GaB$_3$N$_2$P$_2$ (Pmm2) was studied in DFT (LDA) (remark: doubtful: it includes the strain energy of another functional's geometry), where its E$_f$ equals -0.22 eV/atom.
WSeTe (P6$_3$mc) was studied in DFT (r2SCAN) (remark: doubtful: it includes the strain energy of another functional's geometry), where its E$_f$ equals -0.32 eV/atom.
Cu$_3$Sn (P$\bar{6}$m2) was studied in DFT (r2SCAN) (remark: doubtful: it includes the strain energy of another functional's geometry), where its E$_f$ equals 0.37 eV/atom. Measurements on Cu3Sn (phase not stated) find a formation enthalpy of -30.1 kJ/mol.
WMo$_3$S$_8$ (Imm2) was studied in rev-vdW-DF2, where its E$_f$ equals -1.02 eV/atom.